{"compound": "orthorhombic Au₂Ca₇Pd₂", "space_group": "Imm2", "system": "(010) face, d_slab = 22.9 Å", "method": "GGA-PBEsol", "calculated bandgap [eV]": 0.00}
{"compound": "hexagonal AlIn₃O₆", "space_group": "P6̄m2", "method": "HISS", "calculated bandgap [eV]": 3.76}
{"compound": "tetragonal CaFe₂Si₂", "space_group": "I4/mmm", "system": "(101) face, d_slab = 3.6 Å", "method": "HSE06", "calculated bandgap [eV]": 0.00}
{"compound": "trigonal AgCo₃Cu₂", "space_group": "P3m1", "method": "HSE06", "calculated bandgap [eV]": 0.00}
{"compound": "Zr3N2", "space_group": "R-3c", "method": "LDA", "calculated bandgap [eV]": 0.00}
{"compound": "Ag2HgGeSe4", "space_group": "I-42m", "system": "(100) surface, 11.8 Å film", "method": "HISS+SOC", "calculated bandgap [eV]": 1.75}
{"compound": "rhombohedral O₄SrU", "method": "HSE06", "calculated bandgap [eV]": 3.55}
{"compound": "Y2SSe2", "space_group": "Immm", "system": "(010) surface, 8.4 Å film", "method": "HSE06", "calculated bandgap [eV]": 2.31}
{"compound": "Bi2InSbTe6", "space_group": "Imm2", "method": "HSE06", "calculated bandgap [eV]": 0.00}
{"compound": "orthorhombic Ba₃Ge₂In₂", "space_group": "Immm", "system": "(100) face, d_slab = 11.2 Å", "method": "r²SCAN", "calculated bandgap [eV]": 0.00}
{"compound": "Cs2Pt2NiSe4", "space_group": "Fmmm", "system": "(110) surface, 5.7 Å film", "method": "r2SCAN+rVV10", "calculated bandgap [eV]": 0.23}
{"compound": "ZrSnMoSe6", "space_group": "P-31c", "method": "rev-vdW-DF2", "calculated bandgap [eV]": 0.00}
{"compound": "orthorhombic Se", "space_group": "Cmcm", "system": "(100) face, d_slab = 12.4 Å", "method": "HSEsol", "calculated bandgap [eV]": 0.00, "measured": "bulk Se (grey selenium): band gap 1.8 eV (300 K)"}
{"compound": "rhombohedral ClO₃Tl", "space_group": "R3m", "system": "(112̄0) face, d_slab = 8.9 Å", "method": "GW (G₀W₀@r2SCAN)", "calculated bandgap [eV]": 6.98}
{"compound": "Nb4W5", "space_group": "I4/mmm", "system": "(100) surface, 9.6 Å film", "method": "HISS", "calculated bandgap [eV]": 0.00}
{"compound": "monoclinic GeSbScTe₄", "space_group": "Cm", "method": "GW (G₀W₀@r2SCAN)", "calculated bandgap [eV]": 0.72}
{"compound": "ScPd2Ga", "space_group": "Fm-3m", "system": "(110) surface, 20.0 Å film", "method": "r²SCAN", "calculated bandgap [eV]": 0.00}
{"compound": "Ba3LaS4", "space_group": "P2/c", "system": "(010) surface, 8.7 Å film", "method": "HISS", "calculated bandgap [eV]": 0.00}
{"compound": "trigonal CHf₂N₄", "space_group": "P3̄m1", "system": "(101̄1) face, d_slab = 11.3 Å", "method": "rMS-RPBEl", "calculated bandgap [eV]": 2.88}
{"compound": "orthorhombic AsIn₆Sb₅", "space_group": "Amm2", "system": "(010) face, d_slab = 8.9 Å", "method": "HSE06", "calculated bandgap [eV]": 0.00}
{"compound": "monoclinic AsIrSb", "space_group": "P2₁/c", "system": "(100) face, d_slab = 11.6 Å", "method": "HSE06", "calculated bandgap [eV]": 0.23, "measured": "bulk AsIrSb (phase not stated): band gap 0.4 eV (ceramic, thermal gap, approximate, from data up to 800 K, resistivity vs temperature)"}
{"compound": "tetragonal AuS₂Tl", "space_group": "P4/mbm", "system": "(100) face, d_slab = 7.4 Å", "method": "HISS+SOC", "calculated bandgap [eV]": 1.48}
{"compound": "orthorhombic Ag₃In", "space_group": "Pmmn", "method": "GGA-PBEsol", "calculated bandgap [eV]": 0.00}
{"compound": "orthorhombic GeIrY", "space_group": "Pnma", "system": "(010) face, d_slab = 8.5 Å", "method": "rev-vdW-DF2", "calculated bandgap [eV]": 0.00}